Computed values

amorphous HfO2 with 6.7 OH per nm², (cyclopentadienyl)tris(dimethylamido)hafnium adsorbed on a full inhibitor layer of 2,2,6,6-tetramethyl-3,5-heptanedione (enol) (bound by Hthd + OH* → C11H19O2* + H2O; 1.7 per nm²), less one molecule per cell,, 1.19 nm² cell, gas at 10 Pa; transition-state theory on HSE06-D3(BJ)//r2SCAN+rVV10 (remark: not checked against measurements; one patch of a glass that a learned potential made; with estimated vibrations); log10 of the equilibrium fractional coverage of the molecular (non-dissociated) precursor state at 250 °C, ignoring its reactions -3.2
β-gallium(III) oxide (space group C2/m, No. 12), P on the O site, threefold-coordinated O site with two tetrahedral Ga neighbors, -1 charge state, P displaced off-site, free-carrier scattering neglected, defect concentration 1×10²⁰ cm⁻³; r2SCAN + T-matrix and Boltzmann transport (remark: this method missed its lab check on dopants that give free carriers; the defect's scattering is probably a little low; the longest shear waves are probably too slow); average rate of phonon scattering by defects at 1 THz from bond-stiffness changes alone 1.5 ns⁻¹